First-principles data

LiTaOsGe (F$\bar{4}$3m) was studied in hybrid DFT (HSE06), where its calculated bandgap energy equals 1.20 eV.